Computed values

compound & symmetry & system & theory & remark & result \\
\hline
W3MoSeTe7 & P3m1 & - & DSH & - & calculated maximum bandgap in the neighbourhood of the Fermi energy 0.973 eV; calculated energy gap between occupied and unoccupied states 0.973 eV \\
NbW2S3Se3 & P3m1 & V substituting for Nb, 1 in 4 & r2SCAN+D3(BJ) & - & a-axis length 3.275 Å; cell parameter along the c axis 18.93 Å; avg. dopant–NN distance (6 neighbors) 2.452 Å; volume change per atom -0.350 % \\
intermetallic Mg2AuSn & P4/mmm & (110) surface plane, 6.9 Å film & MS-B86bl & - & E_vac − E_F 4.02 eV \\
RbCrSe2 & P-3m1 & (11-20) surface, 5.7 Å film & PBEsol & - & largest on-site spin moment 2.829 μ_B \\
Cu2GeS3 & Imm2 & substitutional Se on the Ge site, 1 in 5 & HSE12s & doubtful: the average over energy may be far from the value at the Fermi level itself, and can even change the other way & average DOS within approximately ±0.4 eV of the Fermi level 0.021 states/eV per atom \\
strontium magnesium zinc silicide (SrMgZn2Si2) & P-3m1 & (11-20) surface plane, 6.3 Å film & r²SCAN & - & surface energy 0.92 J/m2 \\
CaNi4AsP2 & P4/mmm & substitutional Sb on the P site, 1 in 8 & HSE06 & - & substitution energy E_sub 0.67 eV \\
Sn2CdTeS2 & Cmcm & - & r²SCAN & - & formation energy per atom -0.39 eV atom⁻¹ \\
intermetallic Ni5AuInCo & Immm & - & PBEsol+DMFT & - & maximum long-time d-shell magnetic moment in the paramagnetic phase 1.596 μ_B; largest equal-time local magnetic moment of any d shell 1.861 μ_B \\
ruthenium bismuth oxide (Ru2BiO6) & P-31m & (11-20) surface plane, 10.4 Å film & BLYP & doubtful: it includes the strain energy of another functional's geometry & surface energy 0.92 J/m2 \\
zirconium rhodium antimonide (Zr6RhSb2) & P31m & - & AM05 & - & average DOS within approximately ±0.4 eV of the Fermi level 0.831 states/eV per atom \\
SrIrRhO6 & P312 & - & r²SCAN & - & cell volume per atom 13.9 Å3/atom \\
Al2GaPN2 & C2 & - & HSE06 & - & calculated energy band gap 0.00 eV \\
intermetallic NbRu2NiAl2 & Amm2 & (010) surface plane, 4.2 Å film & r2SCAN+rVV10 & - & surface energy 2.46 J/m2 \\
CoIr3 & Pm-3m & - & r²SCAN & - & calculated energy band gap 0.00 eV \\
Sr2PdGa3 & P-6m2 & (11-20) surface, 6.5 Å film & HSE06 & doubtful & average DOS within approximately ±0.2 eV of the Fermi level 0.405 states/eV per atom \\